Calculated properties

formula & symmetry & system & theory & remark & result \\
\hline
hydroxylated wurtzite ZnO(0001), with 5.6 bridging OH per nm² & - & surface Zn atom (bonded to 3 O, and to N of the adsorbate; 1.1 Å below the adsorbate-free surface's top heavy atom) beside the adsorbed product of the step O-H* + Ga(NMe2)3 → O-Ga(NMe2)2* + HNMe2, coverage 0.92 per nm² & PBEsol ΔSCF on r2SCAN+rVV10 geometries & its lab check passed, but had no case like this; the slab has an unscreened polarization field; the slab's own field lowers the top's lines by roughly 0.2 eV against the substrate's; the product may have lower forms; less sure, as electrons probably drifted into a level that the hole pulls down & E$_B$(Zn 2p3/2) − E$_B$(substrate Zn 2p3/2) 0.19 eV \\
single F-for-O substitution in an amorphous oxide with cation composition In:Ga:Zn = 2:1:2 & - & O site, d(O–Ga) = 1.78, 1.91 Å and d(O–In) = 2.15 Å in the pristine structure, E$_F$ = E$_{CBM}$, chemical potentials from ½F$_2$ and ½O$_2$ & HSE06 (relaxed in HSE06) & a learned potential made the glass; not checked against measurements; one site in one model; the glass itself moved as HSE06 relaxed it & defect formation energy, q = +1 -1.24 eV \\
β-Ga2O3 & C2/m & Ti on Ga's site next to Zn on Ga's site, charge +1, spin 1/2, on the Ga site with 4 O at a mean 1.84 Å and the Ga site with 6 O at a mean 2.00 Å, about C1 symmetry, nucleus: Zn with 4 O at 1.90 to 1.99 Å, part of the defect, 1.99 Å from the atom with the most spin & PBEsol on HSE06 geometries & the isotropic part lacks core polarization & isotropic hyperfine coupling constant of ⁶⁷Zn -9.91 MHz; ⁶⁷Zn anisotropic hyperfine constant b (A∥ = a + 2b) -1.97 MHz \\
Mo$_2$Cl$_{10}$(s) & - & molecular solid crystallizing in P21/c, primitive cell containing 4 formula units & rev-vdW-DF2 & the crystal's electronic state is unsure & D$_{calc}$ 3.030 g cm⁻³; cell edge length parallel to the unique axis 11.401 Å \\
hydroxylated α-Al2O3(0001), with 15.3 bridging OH per nm² & - & reaction O-AlMeCl* + H2O2 → O-AlCl(OMe)* + H2O (oxidant's insertion; following O-H* + AlMe2Cl → O-AlMeCl* + CH4; the grafted Al is bonded to one O and two OH of the surface), 1.37 nm² cell & r2SCAN+rVV10 & a structure isn't fully relaxed; charges from the smooth valence density & Bader charge on the reacting Al atom in the transition state 2.48 e; Bader charge on the reacting C atom in the transition state -0.36 e; Bader charge on the reacting H atom in the transition state 0.67 e \\
4H-SiC & P63mc & Ga on Si's site next to interstitial F, 4H polytype, charge 0, Cs symmetry, atom: the defect's F, with 1 C and 1 Ga as neighbours & RPBE at r2SCAN's lattice & - & highest single-atom vibrational wavenumber with all other atoms frozen 721 cm^-1 \\
ordered Hf$_{0.5}$Zr$_{0.5}$O$_2$ & Pc & Si$_{Hf}$–C$_{O}$ center, polar orthorhombic, layer-by-layer Hf/Zr ordering on (001), defect charge +1, total spin 1/2, O site (nearest neighbors: 2 Hf + 1 Zr, avg. 2.11 Å), defect point group ≈ C1 & r2SCAN on HSE06 geometries & - & N↑ − N↓ summed over all C atoms 0.75 electrons; N↑ − N↓ summed over all Hf atoms 0.01 electrons; N↑ − N↓ summed over all O atoms 0.21 electrons; N↑ − N↓ summed over all Si atoms 0.03 electrons; N↑ − N↓ summed over all Zr atoms 0.01 electrons \\
β-Si$_3$N$_4$ (0001) surface with NH$_2$ and NH densities of 6.0 and 6.0 nm⁻², respectively & - & reaction N-H* + V(NMe2)4 → N-V(NMe2)3* + HNMe2 (first ligand exchange), 1.50 nm² slab cell & rev-vdW-DF2//r2SCAN+rVV10 & not checked against measurements; includes a rearrangement after desorption & energy of desorption of the gaseous product -0.80 eV \\
short-circuited CoSi$_2$(001)/Hf$_{0.5}$Zr$_{0.5}$O$_2$(001)/CoSi$_2$(001) capacitor with a ferroelectric Pca2_1 film and Si-terminated electrodes & - & 8 cation planes thick, ordered alloy, fluorite-type CoSi2 strained to fit the film, abrupt single-domain model, polarization counted from cubic fluorite, with 1/2 H added for each outermost cation at its top interface, polarized toward the top interface & PBEsol on r2SCAN+rVV10 geometries & not checked against measurements; the electrode is strained by up to 5.1% & electric field in the film perpendicular to the interfaces (positive in the polarisation direction) -2.1 MV/cm \\
a-In–Ga–Zn–O with cation ratio In:Ga:Zn = 1:3:2 & - & O atom (bonded to 1 Ga and 2 Zn; to 1 Ga and 3 Zn without the defect; 3.08 Å from the defect) at an O vacancy with one H 3.6 Å away (charge -1; as H on metal; the missing O was bonded to 1 Ga and 3 Zn; the metals nearest to the vacant site are Zn at 1.2 Å, Ga at 1.6 Å, Zn at 2.4 Å, Ga at 3.0 Å and Ga at 3.5 Å) & LAK on r2SCAN geometries & such values missed their lab check; a learned potential made the glass; metals trap two of the electrons, and in HSE06 such forms are almost never as stable as charge +1 & ¹⁷O quadrupole coupling constant (C_Q) 5.76 MHz \\
gas-phase dissociation InH3(AsH3)⁻ (rearranged) → InH2(AsH3)⁻ + H & - & - & ωB97M-V//ωB97X-D3(BJ) & not checked against measurements & reaction energy for dissociation at 0 K 2.36 eV \\
(101) surface of α-cristobalite SiO$_2$ with 4.9 Q³ silanols per nm² & - & reaction O-AlMe2* + H2 → O-AlHMe* + CH4 (co-reactant's ligand exchange; following O-H* + AlMe3 → O-AlMe2* + CH4; the grafted Al is bonded to one O and one OH of the surface), periodic cell with a 1.63 nm² cross section & RPBE//r2SCAN+rVV10 & r2SCAN+rVV10 missed its lab check on barriers; includes a rearrangement after desorption & overall ΔE‡ including the desorption step (greatest rise from any state to any that follows it) 1.62 eV \\
H$_2$O$_2$* → OOH* + H* on Cp-precovered Ir(111) (1.9 Cp/nm²) & - & simulation cell of 1.61 nm² in the surface plane & optB88-vdW//rev-vdW-DF2 & the same calculation in rev-vdW-DF2 missed its lab check on clean surfaces' barriers; the layer has a lower arrangement that the search missed & E$_a$ from the adsorbed reactant 0.40 eV \\
loss of one H atom from adsorbed SiH(CH$_3$)$_3$ to the Ru(0001) surface, leaving Si(CH$_3$)$_3$* and H*, at an oxygen precoverage of 9.8 atoms per nm² & - & simulation cell of 1.02 nm² in the surface plane & RPBE//rev-vdW-DF2 & - & E$_a$ from the adsorbed reactant 0.55 eV \\
HfO2 & - & recoiling O atom, monoclinic baddeleyite structure, axes a < b < c, β = 99°, bonded to 3 Hf, 192-atom cell at 0 K, kicked about 3° off [100], 34° from pointing at a bonded neighbour, on a line that passes 1.1 Å from the O atom 2.8 Å ahead, one trajectory after a recoil of 27.1 eV & r2SCAN molecular dynamics & - & ΔE$_{pot}$ at 313.71 fs (relative to the pristine crystal) 13.05 eV; ΔE$_{pot}$ at 467.46 fs (relative to the pristine crystal) 10.67 eV \\
aqueous [Ba(C3H3O4)(H2O)8]⁺ & - & capped square antiprismatic, singlet, ligand bound by 1 carboxyl O, protonated at carboxyl O; ligand, in any protonation state: malonate & ωB97M-V/SMD//B3LYP-D4 with no outer waters & - & ligand carboxyl O–Ba Wiberg bond order 0.05; largest Wiberg index between barium and any aqua ligand 0.04 \\
diffusion of the pair of substitutional P and a vacancy on Si sites along the coincidence interface of tetragonal MoSi2(110) with N-terminated TiN(111) & - & matched at 4:9 surface cells, rotated by 0.1°, TiN strained by 0.9% and 0.6% & DFT-PBEsol & the same calculation in r2SCAN missed its lab check; an idealized interface & migration energy barrier in the [$\bar{1}$11] direction 1.86 eV; E$_m$ (in-plane, ⊥ [$\bar{1}$11]) 1.86 eV; minimum migration barrier over directions, relative to the bulk value 1.03 eV; migration barrier in the easiest direction minus the bulk's, plus the segregation energy 0.10 eV \\
HfO$_2$ in the antipolar Pbca structure, dual-substituted on the cation sublattice with 6.25% Mg and 12.5% Nb & - & fully relaxed Hf$_{26}$Nb$_4$Mg$_2$O$_{64}$ supercell, one special quasi-random structure & HSE06 on r2SCAN+rVV10 geometries & not checked against measurements & shift of the highest occupied level from its position in the polar Pca2_1 phase, using anion alignment 0.11 eV; anion-aligned conduction band edge, with the polar Pca21 phase's conduction band edge as zero -0.12 eV \\
Ag & Fm$\bar{3}$m & As_Ag at the (111) CTB & r2SCAN (VASP) & this method missed its lab check & change in fault energy per 1% of sites, estimated for a dilute random solid solution -1.2 mJ/m² \\
aqueous ligand exchange reaction [Sn(OH)$_6$]²⁻ + C$_2$H$_5$NO$_2$ → [Sn(C$_2$H$_4$NO$_2$)(OH)$_5$]²⁻ + H$_2$O & - & ligand, in any protonation state: glycinate & r2SCAN-D4/SMD//B3LYP-D4 with no outer waters & not checked against measurements, and ωB97M-V/SMD's mean absolute error on binding constants is 9.3 log units & common logarithm of the reaction equilibrium constant at 25 °C 3.3 \\
SF$_6$ adsorbed at the bare (110) facet of In$_{0.5}$Ga$_{0.5}$As & - & non-dissociative adsorption, θ = 0.69 nm⁻² & rev-vdW-DF2//r2SCAN+rVV10 & the same calculation in r2SCAN+rVV10 missed its lab check; the alloy is an ordered stand-in; at best metastable, as a reacted form is lower in r2SCAN+rVV10 & adsorption energy (negative if bound) -0.20 eV \\
a-In–Ga–Zn–O with cation ratio In:Ga:Zn = 1:2:1 & - & O atom (bonded to 1 In, 2 Ga and 1 Zn; 3.22 Å from the defect) at an O vacancy holding two H (charge 0; as two H on metals; the missing O was bonded to 2 Ga and 1 Zn; nearest metals Ga at 1.7 Å, Zn at 2.6 Å, Ga at 2.6 Å, Ga at 3.1 Å and Ga at 3.1 Å) & DFT-r2SCAN & such values missed their lab check; a learned potential made the glass; includes a lasting rearrangement of the glass; the sign means little, as η is near 1 & ¹⁷O quadrupole coupling constant (C_Q) 0.92 MHz; quadrupolar asymmetry 0.99 \\
c-CH$_2$CH$_2$CH$_2$CH$_2$CH/Rh(100) & - & - & rev-vdW-DF2 & some starts fell apart, so it may be short-lived & adsorbate net charge from Bader charge analysis -0.02 e; ΔΦ$_{ads}$ at an area of 1.16 nm² per adsorbate -0.73 eV; highest adsorbate normal-mode frequency (harmonic approximation) 2995 cm^-1 \\
AlCpCl2 adsorbed on Al-terminated NiAl(100) & - & - & detailed balance with unit sticking on r2SCAN+rVV10//rev-vdW-DF2 & the same calculation in rev-vdW-DF2 missed its lab check on binding energies; an adsorbate's ring lies on the surface, and has nearly left its metal; some starts fell apart, so it may be short-lived & log₁₀ of the desorption rate coefficient in s⁻¹ at 200 °C -15.4; log₁₀ of the desorption rate coefficient in s⁻¹ at 300 °C -9.4; log₁₀ of the desorption rate coefficient in s⁻¹ at 400 °C -5.2 \\